Calculated properties

formula  symmetry  system  method  remark  result
Mo  #229  compressed along the [110] axis, cell otherwise free to relax  DFT (PBEsol)  -  compressive true stress σ_true at 0.8% compressive strain 2.55 GPa; compressive true stress σ_true at 2% compressive strain 6.38 GPa; compressive true stress σ_true at 4% compressive strain 12.6 GPa; compressive true stress σ_true at 6% compressive strain 19.4 GPa; compressive true stress σ_true at 8% compressive strain 25.5 GPa; compressive true stress σ_true at 10% compressive strain 30.6 GPa
the reaction Ir(CH2CHCHCH2)(Cp)* + O* → Ir(CH2CHCHCH2)* + cyclo[CH(O)CHCHCHCH]* on Ir(211)  -  -  harmonic transition-state theory on RPBE//rev-vdW-DF2  the barrier may be far too high, as the path may not begin at the reactant's lowest pose; DFT didn't follow the whole path  log10 of the site-normalized forward rate constant in s⁻¹ at unit coverages, 200 °C -27.6; log10 of the site-normalized forward rate constant in s⁻¹ at unit coverages, 300 °C -20.6; log10 of the site-normalized forward rate constant in s⁻¹ at unit coverages, 400 °C -15.6; log10 of the reverse rate coefficient in s⁻¹ per surface site at 300 °C, for unit coverages of the reacting species -30.7
Cl atom transfer from adsorbed SiCl4 to the Si-terminated (112) surface of tetragonal MoSi2, leaving SiCl3*  -  -  r2SCAN+rVV10//rev-vdW-DF2  not checked against measurements  reaction energy with each species adsorbed separately -1.54 eV
a-Si3N4 with an areal density of 4.3 per nm² for NH2 and 4.3 per nm² for NH  -  inhibitor layer of butanal (bound by butanal → C4H8O*, opening a bond of the surface), 1.16 nm² periodic slab model  optB88-vdW//r2SCAN+rVV10  r2SCAN+rVV10 missed its lab check on layers' densities and losses; one more molecule would fit; one patch of a glass that a learned potential made; the slab has a lower form; this layer may not form  coverage at saturation, defined by site exhaustion or by further molecules gaining over 0.5 eV less than the first 1.7 molecules per nm²
In-Ga-O in the amorphous phase (In:Ga at. ratio 1:1)  -  O atom (neighbours Ga at 1.80 Å (which has 4 O), Ga at 1.96 Å (5 O), In at 2.05 Å (7 O)), defect-free, melt-quenched sample 1, broadened by 1 eV, energy scale aligned to the experimental peak of ZnO  r2SCAN with a full core hole  such values missed their lab check; a learned potential made the glass  X-ray absorption onset E_onset at the O K edge (0.25 Mb criterion) 532.38 eV; center of mass of the O K-edge XAS spectrum between 528 and 548 eV 539.12 eV; energy of the 1st of 3 peaks in the oxygen K-edge X-ray absorption spectrum 533.8 eV; photon energy of O K-edge absorption peak 2 of 3 536.9 eV; energy of the 3rd of 3 absorption maxima at the oxygen K edge 540.8 eV
gas-phase dissociation SnH2(OMe)2 → SnH(OMe)2 + H  -  -  ωB97M-V//ωB97X-D3(BJ)  not checked against measurements  BDE at 0 K 3.08 eV
gaseous MoO2I2⁻  -  doublet, anion of: diiododioxomolybdenum  ωB97X-D3(BJ)  -  Mo–O distance (center to ligand) 1.696 angstrom; Mo–I distance (center to ligand) 2.669 angstrom; I–Mo–I valence angle 97 deg; I–Mo–O angle 110 deg; O–Mo–O valence angle 117 deg
amorphous indium gallium zinc oxide with an atomic ratio of In:Ga:Zn = 1:2:1  -  Ga atom (bonded to 4 O; 2.86 Å from the defect) at an O vacancy (charge 0; the missing O was bonded to 1 In and 2 Ga; nearest metals Ga at 1.4 Å, In at 1.7 Å, Ga at 2.9 Å, Zn at 3.3 Å and Ga at 3.4 Å)  LAK on r2SCAN geometries  such values missed their lab check; a learned potential made the glass  nuclear quadrupole coupling constant C_Q of ⁷¹Ga 24.2 MHz